Relaxed structures from a DFT study of interstitial N at the prismatic ⟨a⟩ edge dislocation in Ti (P63/mmc)

They can include metastable forms and reference structures, such as a clean host or a free molecule. Learned potentials proposed many of the starting structures, and made any amorphous part.

The defect in the dipole's cell (NTi648), relaxed in PBEsol with the first 424 atoms held:
649
Lattice="39.0903 0 0 1.3669 30.2865 0 0 0 9.1859" pbc="T T T"
Ti 35.373 1.464 0.001
Ti 38.375 1.549 0.001
Ti 2.349 1.72 0.001
Ti 5.351 1.794 0.001
Ti 8.366 1.8 0.001
Ti 11.387 1.804 0.001
Ti 30.874 3.868 0.001
Ti 33.861 3.909 0.001
Ti 36.849 3.979 0.001
Ti 0.764 4.079 0.001
Ti 3.854 4.269 0.001
Ti 6.862 4.295 0.001
Ti 9.87 4.295 0.001
Ti 12.877 4.305 0.001
Ti 15.878 4.289 0.001
Ti 26.432 6.398 0.001
Ti 29.382 6.362 0.001
Ti 32.337 6.375 0.001
Ti 35.302 6.436 0.001
Ti 23.477 6.478 0.001
Ti 38.282 6.525 0.001
Ti 2.228 6.642 0.002
Ti 20.506 6.574 0.001
Ti 17.483 6.685 0.001
Ti 5.391 6.898 0.001
Ti 8.375 6.884 0.002
Ti 11.351 6.891 0.001
Ti 14.333 6.92 0.001
Ti 27.943 8.894 0.002
Ti 30.827 8.877 0.002
Ti 33.71 8.913 0.002
Ti 25.071 8.961 0.001
Ti 36.578 9 0.001
Ti 22.211 9.059 0.001
Ti 39.423 9.109 0.001
Ti 19.377 9.171 0.001
Ti 3.113 9.296 0.001
Ti 16.602 9.344 0.001
Ti 5.839 9.607 0.001
Ti 8.523 9.632 0
Ti 11.192 9.638 0.001
Ti 13.875 9.627 0
Ti 29.385 11.42 0.002
Ti 32.224 11.43 0.001
Ti 26.554 11.479 0.002
Ti 35.054 11.508 0.001
Ti 23.729 11.575 0.001
Ti 37.869 11.627 0.001
Ti 20.923 11.703 0.001
Ti 1.561 11.802 0.001
Ti 18.141 11.864 0.001
Ti 4.327 12.024 0.001
Ti 15.372 12.058 0
Ti 7.117 12.158 0
Ti 9.85 12.176 0
Ti 12.583 12.172 0
Ti 27.993 14.013 0.002
Ti 30.789 13.971 0.002
Ti 33.586 14.032 0.001
Ti 36.386 14.142 0.001
Ti 39.161 14.312 0.001
Ti 19.621 14.385 0.001
Ti 2.85 14.49 0
Ti 16.836 14.532 0
Ti 5.649 14.619 0
Ti 14.035 14.642 0
Ti 8.451 14.713 0
Ti 11.234 14.721 0
Ti 34.924 16.655 0.001
Ti 37.693 16.821 0.001
Ti 1.383 16.986 0.001
Ti 4.19 17.102 0
Ti 15.478 17.134 0
Ti 7.008 17.199 0
Ti 12.66 17.216 0
Ti 9.834 17.254 0
Ti 36.209 19.306 0.001
Ti 38.987 19.47 0.001
Ti 2.712 19.585 0
Ti 5.546 19.679 0
Ti 8.393 19.742 0
Ti 14.098 19.705 0
Ti 11.25 19.751 0
Ti 37.467 21.936 0.001
Ti 1.205 22.046 0.001
Ti 4.048 22.139 0
Ti 6.919 22.209 0
Ti 9.806 22.24 0
Ti 12.693 22.23 0
Ti 38.474 24.483 0.001
Ti 2.381 24.583 0.001
Ti 5.343 24.656 0.001
Ti 8.299 24.703 0.001
Ti 11.252 24.716 0.001
Ti 36.793 26.791 0.001
Ti 39.858 26.967 0.001
Ti 3.774 27.076 0.001
Ti 6.763 27.138 0.001
Ti 9.754 27.17 0.001
Ti 12.748 27.167 0.001
Ti 38.268 29.313 0.001
Ti 2.236 29.48 0.001
Ti 5.241 29.573 0.001
Ti 8.236 29.614 0.001
Ti 11.249 29.623 0.001
Ti 33.896 0.686 2.298
Ti 36.899 0.769 2.298
Ti 0.867 0.935 2.298
Ti 3.864 1.004 2.298
Ti 6.856 1.041 2.298
Ti 9.875 1.048 2.298
Ti 12.889 1.037 2.298
Ti 32.376 3.125 2.298
Ti 35.368 3.178 2.298
Ti 38.373 3.281 2.298
Ti 2.346 3.454 2.298
Ti 5.339 3.489 2.298
Ti 8.357 3.471 2.298
Ti 11.383 3.473 2.298
Ti 14.395 3.491 2.297
Ti 27.9 5.572 2.298
Ti 30.854 5.567 2.298
Ti 33.814 5.604 2.298
Ti 36.776 5.669 2.298
Ti 0.678 5.772 2.298
Ti 19.022 5.796 2.297
Ti 3.771 5.925 2.298
Ti 6.843 5.861 2.298
Ti 9.865 5.852 2.298
Ti 12.887 5.869 2.298
Ti 15.95 5.94 2.297
Ti 29.377 8.042 2.298
Ti 23.627 8.146 2.298
Ti 26.494 8.072 2.298
Ti 32.266 8.056 2.298
Ti 35.148 8.111 2.298
Ti 20.787 8.239 2.297
Ti 38.002 8.199 2.298
Ti 1.756 8.311 2.298
Ti 7.156 8.42 2.299
Ti 9.861 8.409 2.297
Ti 12.566 8.43 2.298
Ti 17.958 8.35 2.297
Ti 4.507 8.522 2.297
Ti 15.214 8.545 2.297
Ti 27.948 10.547 2.298
Ti 30.805 10.533 2.298
Ti 25.107 10.613 2.298
Ti 33.66 10.571 2.298
Ti 22.278 10.708 2.297
Ti 36.501 10.655 2.298
Ti 19.467 10.822 2.297
Ti 39.325 10.765 2.298
Ti 3.027 10.933 2.298
Ti 8.491 11.031 2.296
Ti 11.216 11.036 2.297
Ti 16.682 10.976 2.297
Ti 5.783 11.106 2.297
Ti 13.925 11.126 2.296
Ti 29.373 13.038 2.298
Ti 26.55 13.103 2.298
Ti 32.21 13.051 2.298
Ti 35.032 13.135 2.298
Ti 23.738 13.198 2.298
Ti 37.844 13.247 2.298
Ti 20.94 13.322 2.297
Ti 1.539 13.408 2.297
Ti 18.159 13.468 2.297
Ti 4.312 13.583 2.297
Ti 15.382 13.616 2.296
Ti 7.101 13.678 2.296
Ti 9.845 13.676 2.296
Ti 12.59 13.691 2.296
Ti 33.584 15.617 2.298
Ti 36.382 15.738 2.298
Ti 39.16 15.911 2.297
Ti 2.842 16.089 2.297
Ti 16.836 16.133 2.297
Ti 5.642 16.208 2.297
Ti 14.029 16.231 2.296
Ti 8.444 16.283 2.297
Ti 11.225 16.29 2.296
Ti 34.911 18.2 2.297
Ti 37.671 18.414 2.297
Ti 1.352 18.601 2.297
Ti 4.16 18.729 2.297
Ti 6.988 18.82 2.297
Ti 12.653 18.835 2.297
Ti 9.82 18.866 2.297
Ti 36.125 20.921 2.298
Ti 38.881 21.12 2.297
Ti 2.621 21.239 2.297
Ti 5.482 21.335 2.297
Ti 8.358 21.395 2.297
Ti 11.242 21.402 2.297
Ti 36.908 23.605 2.297
Ti 39.953 23.716 2.297
Ti 3.851 23.811 2.297
Ti 6.816 23.886 2.297
Ti 9.772 23.919 2.297
Ti 12.721 23.905 2.297
Ti 38.375 26.168 2.297
Ti 2.291 26.268 2.297
Ti 5.279 26.346 2.297
Ti 8.265 26.399 2.297
Ti 11.247 26.414 2.297
Ti 36.784 28.528 2.297
Ti 39.85 28.698 2.297
Ti 3.764 28.789 2.297
Ti 6.75 28.849 2.297
Ti 9.744 28.885 2.297
Ti 12.745 28.879 2.297
Ti 35.373 1.464 4.594
Ti 38.375 1.549 4.594
Ti 2.349 1.72 4.594
Ti 5.351 1.794 4.594
Ti 8.366 1.8 4.594
Ti 11.387 1.803 4.594
Ti 30.874 3.868 4.594
Ti 33.861 3.909 4.594
Ti 36.849 3.979 4.594
Ti 0.764 4.079 4.594
Ti 3.854 4.269 4.594
Ti 6.862 4.295 4.594
Ti 9.87 4.295 4.594
Ti 12.877 4.305 4.594
Ti 15.878 4.289 4.594
Ti 26.432 6.398 4.594
Ti 29.382 6.362 4.594
Ti 32.337 6.375 4.594
Ti 35.302 6.436 4.594
Ti 23.477 6.478 4.594
Ti 38.282 6.525 4.594
Ti 2.228 6.642 4.595
Ti 20.506 6.574 4.594
Ti 17.483 6.685 4.594
Ti 5.39 6.898 4.594
Ti 8.375 6.884 4.595
Ti 11.351 6.89 4.594
Ti 14.332 6.92 4.594
Ti 27.943 8.894 4.594
Ti 30.827 8.877 4.595
Ti 33.71 8.913 4.595
Ti 25.071 8.961 4.594
Ti 36.578 9 4.594
Ti 22.211 9.059 4.594
Ti 39.423 9.109 4.594
Ti 19.377 9.171 4.594
Ti 3.113 9.296 4.594
Ti 16.602 9.344 4.594
Ti 5.839 9.607 4.594
Ti 8.523 9.632 4.593
Ti 11.192 9.638 4.594
Ti 13.875 9.628 4.593
Ti 29.385 11.419 4.595
Ti 32.224 11.43 4.594
Ti 26.554 11.479 4.594
Ti 35.054 11.508 4.594
Ti 23.729 11.575 4.594
Ti 37.869 11.626 4.594
Ti 20.923 11.703 4.594
Ti 1.561 11.802 4.594
Ti 18.142 11.864 4.594
Ti 4.327 12.024 4.593
Ti 15.372 12.058 4.593
Ti 7.117 12.158 4.593
Ti 9.85 12.176 4.593
Ti 12.583 12.172 4.593
Ti 27.993 14.013 4.594
Ti 30.789 13.971 4.595
Ti 33.586 14.032 4.594
Ti 36.386 14.142 4.594
Ti 39.161 14.313 4.594
Ti 19.621 14.385 4.594
Ti 2.85 14.49 4.593
Ti 16.836 14.532 4.593
Ti 5.649 14.619 4.593
Ti 14.035 14.642 4.593
Ti 8.451 14.714 4.593
Ti 11.234 14.721 4.593
Ti 34.924 16.655 4.594
Ti 37.693 16.821 4.594
Ti 1.383 16.986 4.594
Ti 4.19 17.102 4.593
Ti 15.478 17.134 4.593
Ti 7.008 17.199 4.593
Ti 12.66 17.216 4.593
Ti 9.834 17.254 4.593
Ti 36.209 19.306 4.594
Ti 38.987 19.47 4.594
Ti 2.712 19.585 4.593
Ti 5.546 19.679 4.593
Ti 8.393 19.742 4.593
Ti 14.098 19.705 4.593
Ti 11.25 19.751 4.593
Ti 37.467 21.935 4.594
Ti 1.205 22.046 4.594
Ti 4.048 22.139 4.593
Ti 6.919 22.209 4.593
Ti 9.806 22.24 4.593
Ti 12.693 22.23 4.593
Ti 38.474 24.483 4.594
Ti 2.381 24.582 4.593
Ti 5.343 24.656 4.594
Ti 8.299 24.703 4.593
Ti 11.252 24.716 4.593
Ti 36.793 26.791 4.594
Ti 39.858 26.967 4.594
Ti 3.774 27.076 4.594
Ti 6.763 27.138 4.594
Ti 9.754 27.17 4.594
Ti 12.748 27.167 4.594
Ti 38.268 29.313 4.594
Ti 2.236 29.48 4.594
Ti 5.241 29.573 4.594
Ti 8.236 29.614 4.594
Ti 11.249 29.623 4.594
Ti 33.896 0.685 6.891
Ti 36.899 0.769 6.89
Ti 0.867 0.935 6.891
Ti 3.864 1.004 6.89
Ti 6.856 1.041 6.891
Ti 9.875 1.048 6.891
Ti 12.889 1.037 6.89
Ti 32.376 3.125 6.891
Ti 35.368 3.178 6.891
Ti 38.373 3.281 6.891
Ti 2.346 3.454 6.891
Ti 5.339 3.489 6.891
Ti 8.357 3.471 6.891
Ti 11.383 3.473 6.891
Ti 14.395 3.491 6.89
Ti 27.901 5.572 6.891
Ti 30.854 5.567 6.891
Ti 33.814 5.604 6.891
Ti 36.776 5.669 6.891
Ti 0.678 5.773 6.891
Ti 19.022 5.796 6.89
Ti 3.771 5.925 6.891
Ti 6.843 5.861 6.89
Ti 9.865 5.852 6.891
Ti 12.887 5.869 6.891
Ti 15.95 5.94 6.89
Ti 29.377 8.042 6.891
Ti 23.627 8.146 6.891
Ti 26.494 8.072 6.891
Ti 32.266 8.056 6.891
Ti 35.148 8.111 6.891
Ti 20.787 8.239 6.89
Ti 38.002 8.199 6.891
Ti 1.756 8.311 6.891
Ti 7.156 8.42 6.893
Ti 9.861 8.409 6.89
Ti 12.566 8.43 6.89
Ti 17.958 8.35 6.89
Ti 4.507 8.522 6.89
Ti 15.214 8.545 6.89
Ti 27.948 10.547 6.891
Ti 30.805 10.533 6.891
Ti 25.107 10.613 6.891
Ti 33.66 10.571 6.891
Ti 22.278 10.708 6.89
Ti 36.501 10.655 6.891
Ti 19.467 10.822 6.89
Ti 39.325 10.765 6.891
Ti 3.027 10.933 6.891
Ti 8.491 11.031 6.889
Ti 11.216 11.037 6.89
Ti 16.682 10.977 6.89
Ti 5.783 11.106 6.89
Ti 13.925 11.126 6.889
Ti 29.373 13.038 6.891
Ti 26.55 13.103 6.891
Ti 32.21 13.051 6.891
Ti 35.033 13.135 6.891
Ti 23.738 13.198 6.891
Ti 37.844 13.247 6.891
Ti 20.94 13.322 6.89
Ti 1.539 13.408 6.89
Ti 18.159 13.468 6.89
Ti 4.312 13.583 6.89
Ti 15.382 13.616 6.889
Ti 7.101 13.678 6.889
Ti 9.845 13.676 6.89
Ti 12.59 13.691 6.889
Ti 33.584 15.617 6.891
Ti 36.382 15.738 6.891
Ti 39.16 15.911 6.89
Ti 2.842 16.089 6.89
Ti 16.835 16.133 6.89
Ti 5.642 16.209 6.89
Ti 14.029 16.231 6.89
Ti 8.444 16.283 6.89
Ti 11.226 16.29 6.89
Ti 34.912 18.2 6.89
Ti 37.67 18.414 6.89
Ti 1.352 18.601 6.89
Ti 4.16 18.729 6.89
Ti 6.988 18.82 6.89
Ti 12.653 18.835 6.89
Ti 9.82 18.866 6.89
Ti 36.125 20.92 6.891
Ti 38.881 21.12 6.891
Ti 2.621 21.239 6.89
Ti 5.482 21.335 6.89
Ti 8.358 21.395 6.89
Ti 11.242 21.402 6.89
Ti 36.907 23.605 6.89
Ti 39.953 23.716 6.89
Ti 3.851 23.811 6.89
Ti 6.816 23.886 6.89
Ti 9.772 23.919 6.89
Ti 12.721 23.905 6.89
Ti 38.375 26.168 6.89
Ti 2.291 26.268 6.89
Ti 5.279 26.346 6.89
Ti 8.265 26.399 6.89
Ti 11.247 26.414 6.89
Ti 36.784 28.528 6.89
Ti 39.85 28.698 6.89
Ti 3.764 28.789 6.89
Ti 6.75 28.849 6.89
Ti 9.744 28.885 6.89
Ti 12.745 28.879 6.89
Ti 26.395 1.429 0.003
Ti 29.395 1.394 0.003
Ti 32.389 1.412 0.001
Ti 23.41 1.469 0
Ti 20.422 1.582 0.003
Ti 17.387 1.728 0.001
Ti 14.397 1.801 0
Ti 24.916 3.932 0.001
Ti 27.894 3.877 0.001
Ti 21.933 4.014 0.001
Ti 18.944 4.116 0
Ti 25.19 14.099 0.001
Ti 22.399 14.226 0.002
Ti 26.638 16.621 0.004
Ti 29.406 16.578 0
Ti 32.142 16.575 0.001
Ti 21.079 16.898 0.004
Ti 18.287 17.033 0.002
Ti 28.053 19.178 0.009
Ti 33.468 19.153 0.003
Ti 22.55 19.391 0.01
Ti 16.931 19.625 0
Ti 34.74 21.741 0.002
Ti 26.736 21.788 0.026
Ti 29.408 21.862 0.009
Ti 32.1 21.857 0.006
Ti 21.248 21.997 0.001
Ti 18.416 22.094 0.006
Ti 35.349 24.342 0.002
Ti 32.298 24.417 0.001
Ti 17.144 24.631 0.001
Ti 14.199 24.69 0.002
Ti 27.766 26.816 0.012
Ti 30.785 26.81 0.008
Ti 33.803 26.784 0.001
Ti 21.711 26.945 0.014
Ti 18.706 27.058 0.003
Ti 32.278 29.232 0.002
Ti 35.277 29.255 0.002
Ti 14.257 29.614 0.001
Ti 17.247 29.571 0.001
Ti 24.727 23.505 2.242
Ti 24.872 0.694 2.298
Ti 27.876 0.66 2.296
Ti 30.896 0.658 2.3
Ti 21.884 0.771 2.297
Ti 18.859 0.911 2.293
Ti 15.872 0.994 2.298
Ti 26.387 3.134 2.301
Ti 29.38 3.108 2.298
Ti 23.401 3.187 2.293
Ti 20.408 3.294 2.3
Ti 17.378 3.452 2.297
Ti 24.948 5.621 2.298
Ti 22 5.695 2.298
Ti 30.78 15.544 2.298
Ti 27.983 15.589 2.298
Ti 25.183 15.692 2.297
Ti 22.397 15.831 2.297
Ti 19.617 15.989 2.297
Ti 29.403 18.087 2.295
Ti 32.133 18.091 2.295
Ti 26.638 18.157 2.299
Ti 23.872 18.321 2.293
Ti 21.092 18.521 2.296
Ti 18.304 18.658 2.297
Ti 15.483 18.758 2.297
Ti 28.098 20.631 2.301
Ti 30.755 20.635 2.289
Ti 33.418 20.626 2.302
Ti 25.373 20.777 2.289
Ti 22.656 21.072 2.292
Ti 19.838 21.168 2.298
Ti 16.983 21.277 2.297
Ti 14.12 21.357 2.297
Ti 33.749 23.349 2.299
Ti 27.803 23.368 2.292
Ti 30.776 23.39 2.301
Ti 21.581 23.664 2.283
Ti 15.669 23.845 2.296
Ti 18.63 23.764 2.296
Ti 26.206 25.992 2.298
Ti 29.259 25.972 2.295
Ti 32.277 25.975 2.298
Ti 35.278 25.987 2.298
Ti 23.27 26.095 2.285
Ti 20.182 26.211 2.288
Ti 17.199 26.314 2.296
Ti 14.227 26.381 2.298
Ti 24.729 28.535 2.251
Ti 27.751 28.486 2.302
Ti 30.757 28.48 2.299
Ti 33.778 28.472 2.297
Ti 21.698 28.663 2.296
Ti 15.733 28.831 2.296
Ti 18.714 28.762 2.296
N 24.698 25.161 3.439
Ti 26.394 1.417 4.594
Ti 29.39 1.393 4.593
Ti 32.389 1.413 4.595
Ti 23.411 1.488 4.6
Ti 20.423 1.57 4.592
Ti 17.393 1.726 4.592
Ti 14.398 1.802 4.594
Ti 24.911 3.932 4.593
Ti 27.895 3.878 4.594
Ti 21.938 4.013 4.593
Ti 18.943 4.117 4.594
Ti 25.19 14.099 4.595
Ti 22.399 14.226 4.593
Ti 26.636 16.62 4.593
Ti 29.408 16.575 4.594
Ti 32.143 16.575 4.593
Ti 23.856 16.748 4.597
Ti 21.079 16.898 4.59
Ti 18.287 17.033 4.592
Ti 25.325 19.238 4.603
Ti 28.06 19.163 4.596
Ti 30.766 19.232 4.586
Ti 33.467 19.152 4.597
Ti 22.555 19.393 4.58
Ti 19.753 19.524 4.601
Ti 16.931 19.625 4.593
Ti 26.757 21.733 4.574
Ti 34.739 21.74 4.596
Ti 24.053 21.84 4.634
Ti 29.405 21.855 4.605
Ti 32.1 21.858 4.592
Ti 21.253 21.981 4.596
Ti 18.422 22.092 4.59
Ti 15.567 22.177 4.595
Ti 35.348 24.342 4.593
Ti 23.168 24.425 4.585
Ti 26.171 24.36 4.627
Ti 29.266 24.421 4.609
Ti 32.295 24.417 4.596
Ti 20.1 24.547 4.607
Ti 17.146 24.629 4.592
Ti 14.202 24.69 4.592
Ti 27.772 26.788 4.608
Ti 30.773 26.805 4.593
Ti 33.8 26.785 4.595
Ti 21.701 26.918 4.598
Ti 15.735 27.129 4.595
Ti 18.72 27.053 4.59
Ti 29.26 29.241 4.598
Ti 32.279 29.228 4.595
Ti 23.277 29.325 4.589
Ti 26.241 29.263 4.59
Ti 35.275 29.254 4.593
Ti 20.24 29.471 4.595
Ti 14.26 29.613 4.593
Ti 17.247 29.567 4.591
Ti 24.748 26.814 4.652
Ti 24.883 0.695 6.89
Ti 27.88 0.667 6.894
Ti 30.892 0.658 6.89
Ti 21.872 0.773 6.888
Ti 18.858 0.917 6.892
Ti 15.874 0.993 6.889
Ti 26.386 3.134 6.888
Ti 29.381 3.108 6.891
Ti 23.401 3.192 6.895
Ti 20.409 3.293 6.887
Ti 17.376 3.452 6.89
Ti 24.949 5.621 6.891
Ti 21.999 5.695 6.89
Ti 30.781 15.544 6.891
Ti 27.983 15.588 6.89
Ti 25.185 15.694 6.891
Ti 22.393 15.829 6.889
Ti 19.617 15.991 6.89
Ti 29.404 18.088 6.892
Ti 32.133 18.091 6.89
Ti 26.644 18.15 6.892
Ti 23.865 18.34 6.889
Ti 21.1 18.504 6.888
Ti 18.299 18.651 6.89
Ti 15.481 18.759 6.889
Ti 28.097 20.613 6.899
Ti 30.754 20.631 6.883
Ti 33.416 20.629 6.895
Ti 25.411 20.821 6.894
Ti 22.626 21.018 6.888
Ti 19.828 21.179 6.892
Ti 16.985 21.274 6.889
Ti 14.118 21.356 6.889
Ti 27.818 23.337 6.887
Ti 30.781 23.381 6.891
Ti 33.754 23.351 6.89
Ti 24.674 23.542 6.927
Ti 21.615 23.641 6.871
Ti 15.665 23.849 6.889
Ti 18.614 23.754 6.887
Ti 26.297 25.994 6.897
Ti 29.271 25.982 6.899
Ti 32.273 25.977 6.891
Ti 35.279 25.985 6.89
Ti 23.155 26.106 6.895
Ti 20.18 26.231 6.896
Ti 17.205 26.31 6.888
Ti 14.224 26.379 6.889
Ti 27.737 28.483 6.882
Ti 30.761 28.475 6.89
Ti 33.781 28.475 6.892
Ti 24.732 28.554 6.905
Ti 21.709 28.652 6.879
Ti 15.731 28.834 6.891
Ti 18.703 28.761 6.886
Ti 23.856 16.745 9.181
Ti 25.329 19.23 9.179
Ti 30.764 19.236 9.181
Ti 19.752 19.523 9.182
Ti 24.042 21.824 9.159
Ti 15.565 22.177 9.184
Ti 23.048 24.419 9.171
Ti 26.284 24.382 9.175
Ti 29.284 24.423 9.182
Ti 20.094 24.542 9.171
Ti 24.748 26.776 9.168
Ti 15.731 27.128 9.184
Ti 29.261 29.236 9.185
Ti 23.239 29.332 9.181
Ti 26.277 29.265 9.183
Ti 20.24 29.465 9.18
